Simulation summary

- WHf in Pm-3m, #221: PBE enthalpy of formation 0.21 eV/atom
- tetragonal lanthanum oxide chloride: r2SCAN stabilisation energy of the self-trapped hole relative to the delocalised hole 0.55 eV, hole polaron level above the VBM 1.47 eV
- ZnLi2 in I4/mmm, #139: PBE total magnetic moment per atom 0.00 μB per atom
- YRh2B2C in I4/mmm: r2SCAN D_calc 7.42 g/cm3, decomposition energy ΔEd (compound minus competing phases) -4 meV atom⁻¹, cohesion energy 6.51 eV/atom, electronic density of states at the Fermi level N(EF) 0.33 per eV per atom